Computed values

- beta-Si3N4 [P63/m], Ga on Si's site, charge -1: DFT (PBEsol) (remark: its small supercell probably lowers the symmetry) minimum principal value of the onsite force-constant tensor Φ_ii of the gallium atom 20.3 eV/Å², intermediate principal on-site spring constant k_mid of gallium 23.1 eV/Å², Ga self-force constant along the stiffest principal axis 26.2 eV/Å²
- gaseous MoO(NMe2), name: (dimethylamido)oxomolybdenum: binary-encounter-Bethe (BEB) theory on Hartree-Fock orbitals with an ωB97M-V threshold (remark: not checked against measurements; Hartree-Fock's electronic state may differ from DFT's) maximum total ionisation cross section by electron impact 13.4 Å², electron energy E_max at peak ionization cross section 79 eV